{"compound": "Zr2Pd2Zn3", "space_group": "C2/m, no. 12", "method": "DFT (r2SCAN)", "calculated band gap [eV]": 0.0}